First-principles data

compound & functional & remark & result \\
\hline
Fe4N(100) (Pm-3m) on top of CaTiO3(010) (Pnma) & r²SCAN+rVV10 & this method failed a lab check: work of separation & work of separation per unit area 2.97 J/m2 \\
LaS(100) (Fm-3m) on top of Ti(0001) (P6_3/mmc) & r²SCAN+rVV10 & - & work of separation per unit area 1.97 J/m2; shortest interatomic distance across the interface 2.46 Å; work function difference (LaS minus Ti) -2.67 eV \\
Mo(110)/Y2SiO5(−111) stack & r²SCAN+rVV10 & this method failed a lab check: a work of adhesion's change between two substrates & interface separation energy 1.45 J/m2; interfacial work of adhesion (bounded above by 2γ of the metal) 1.45 J/m2; Young–Dupré contact angle 125 ° \\
Fm-3m VH2(111) on Fm-3m MgO(100) & r²SCAN+rVV10 & this method failed a lab check: work of separation & work of separation per unit area 0.474 J/m2 \\
PrMg2(100) (Fd-3m) on top of HgPo(100) (Fm-3m) & r²SCAN+rVV10 & - & work of separation per unit area 2.50 J/m2; shortest interatomic distance across the interface 2.92 Å; work function difference (PrMg2 minus HgPo) -1.72 eV \\
In(101) (I4/mmm) on top of SnF4(001) (I4/mmm) & r²SCAN+rVV10 & this method failed a lab check: work of separation & work of separation per unit area 0.508 J/m2 \\
CaS(100) (Fm-3m) on top of Sm2O2S(0001) (P-3m1) & r²SCAN+rVV10 & - & work of separation per unit area 0.626 J/m2; shortest interatomic distance across the interface 2.42 Å; dipole potential step across the interface 0.0231 eV \\
TmMg(111) (Pm-3m) on top of CdCl2(0001) (R-3m) & r²SCAN+rVV10 & this method failed a lab check: work of separation & work of separation per unit area 1.51 J/m2 \\
Ga2O3(0001) (R-3c) on top of PbS(111) (Fm-3m) & r²SCAN+rVV10 & - & work of separation per unit area 0.995 J/m2; shortest interatomic distance across the interface 2.25 Å; dipole potential step across the interface 0.0408 eV \\
Pt(100) (Fm-3m) on top of BiTi8O7(010) (Cmmm) & r²SCAN+rVV10 & - & work of separation per unit area 3.99 J/m2; shortest interatomic distance across the interface 2.39 Å; work function difference (Pt minus BiTi8O7) 2.65 eV \\
Fm-3m Au(111) on P63/mmc Ti2AlC(0001) & r²SCAN+rVV10 & - & work of separation per unit area 4.30 J/m2; shortest interatomic distance across the interface 2.65 Å; work function difference (Au minus Ti2AlC) 0.416 eV \\
Fm-3m Pt(111) on P63/mmc Nb2AlC(0001) & r²SCAN+rVV10 & - & work of separation per unit area 6.01 J/m2; shortest interatomic distance across the interface 2.53 Å; work function difference (Pt minus Nb2AlC) 1.03 eV \\
Pm-3m SrMg(100) on Fm-3m CaO(100) & r²SCAN+rVV10 & this method failed a lab check: work of separation & work of separation per unit area 0.774 J/m2 \\
KF(100) (Fm-3m) on top of K2PtS2(011) (Immm) & r²SCAN+rVV10 & - & work of separation per unit area 0.358 J/m2; shortest interatomic distance across the interface 2.75 Å; dipole potential step across the interface -0.367 eV \\
Li2O(111) (Fm-3m) on top of 4H SiC(0001)A, fit 2 & r²SCAN+rVV10 & - & work of separation per unit area 2.49 J/m2; shortest interatomic distance across the interface 1.83 Å; dipole potential step across the interface -4.03 eV \\
CdCl2(0001) (R-3m) on top of CaTe(100) (Fm-3m) & r²SCAN+rVV10 & - & work of separation per unit area 0.199 J/m2; shortest interatomic distance across the interface 3.27 Å; dipole potential step across the interface -0.287 eV \\
SrTiO3(100) (Pm-3m) on top of NaInS2(10-14) (R-3m) & r²SCAN+rVV10 & - & work of separation per unit area 1.22 J/m2; shortest interatomic distance across the interface 2.47 Å; dipole potential step across the interface 0.287 eV \\
Ag2F(10-10) (P-3m1) on top of ZrSiO4(110) (I4_1/amd) & r²SCAN+rVV10 & this method failed a lab check: work of separation & work of separation per unit area 1.22 J/m2 \\
Fm-3m RbF(100) on P-421m BaTe3(001) & r²SCAN+rVV10 & - & work of separation per unit area 0.157 J/m2; shortest interatomic distance across the interface 3.16 Å; dipole potential step across the interface -0.443 eV \\
La2TiO5(001) (Pnma) on top of CuGaSe2(110) (I-42d) & r²SCAN+rVV10 & - & work of separation per unit area 1.17 J/m2; shortest interatomic distance across the interface 1.83 Å; dipole potential step across the interface -2.03 eV \\
Ag(100) (Fm-3m) on top of TaN(100) (Fm-3m) & r²SCAN+rVV10 & - & work of separation per unit area 1.56 J/m2; shortest interatomic distance across the interface 2.41 Å; work function difference (Ag minus TaN) 1.16 eV \\
P63/mmc BN(0001) on Pnma YCuS2(100) & r²SCAN+rVV10 & - & work of separation per unit area 0.254 J/m2; shortest interatomic distance across the interface 3.40 Å; dipole potential step across the interface -0.136 eV \\
Fe(110)/AlF3(01−12) stack & r²SCAN+rVV10 & this method failed a lab check: a work of adhesion's change between two substrates & interface separation energy 0.640 J/m2; interfacial work of adhesion (bounded above by 2γ of the metal) 0.636 J/m2; Young–Dupré contact angle 141 ° \\
P42/nmc HfO2(101) on P63/mmc MoS2(0001) & r²SCAN+rVV10 & - & work of separation per unit area 0.360 J/m2; shortest interatomic distance across the interface 2.92 Å; dipole potential step across the interface 0.0316 eV \\
Pm-3m SrMnO3(100) on P63mc ZnO(11-20) & r²SCAN+rVV10 & - & work of separation per unit area 2.84 J/m2; shortest interatomic distance across the interface 1.85 Å; dipole potential step across the interface 0.502 eV \\
BaS(100) (Fm-3m) on top of CdZnTe2(100) (P-4m2) [zincblende (110)], fit 2 & r²SCAN+rVV10 & - & work of separation per unit area 0.349 J/m2; shortest interatomic distance across the interface 2.69 Å; dipole potential step across the interface -1.51 eV \\
MgI2(0001) (P-3m1) on top of InSe(0001) (R3m) & r²SCAN+rVV10 & - & work of separation per unit area 0.228 J/m2; shortest interatomic distance across the interface 4.04 Å; dipole potential step across the interface -0.181 eV \\
PrCd(100) (Pm-3m) on top of BaZrO3(100) (Pm-3m) & r²SCAN+rVV10 & this method failed a lab check: work of separation & work of separation per unit area 1.85 J/m2 \\
NiSb2(010) (Pnnm) on top of InF3(01-12) (R-3c) & r²SCAN+rVV10 & this method failed a lab check: work of separation & work of separation per unit area 0.796 J/m2 \\
Au(111) (Fm-3m) on top of ScGe2(021) (Cmcm) & r²SCAN+rVV10 & - & work of separation per unit area 2.08 J/m2; shortest interatomic distance across the interface 2.47 Å; work function difference (Au minus ScGe2) 0.656 eV \\
Lu(0001) (P6_3/mmc) on top of AlN(0001)A (P6_3mc) & r²SCAN+rVV10 & this method failed a lab check: work of separation & work of separation per unit area 3.67 J/m2 \\
P-3m1 HfS2(0001) on I-42m Cu2HgSiTe4(001) & r²SCAN+rVV10 & - & work of separation per unit area 0.342 J/m2; shortest interatomic distance across the interface 2.30 Å; dipole potential step across the interface 0.631 eV \\